Computed values

At the PBEsol level, Cu6Ca3As3SbP2 [P31m, no. 157] shows a formation energy of -0.43 eV/atom.
According to PBEsol, a zirconium-on-cobalt substitution (Zr_Co) in AlCo2Mn [Fm-3m, no. 225] (1 out of 16) (remark: doubtful: two programs disagree under PBEsol) has a substitution energy of 2.05 eV.
According to PBEsol, a neutral Sc vacancy (12-fold site) in Sc6RuBi2 [P-62m] (27-atom cell, from the pure elements) has a formation energy of 2.15 eV.
According to PBEsol, the (10-10) surface of PbSe [P63/mmc] (3.6 Å film) has a surface energy of 0.48 J/m2.